Computed values

PBE+D3(BJ) predicts that trigonal ordered Hf0.5Zr0.5S2 in P-3m1 has an a-axis lattice constant of 3.617 Å and a c-axis length of 22.95 Å.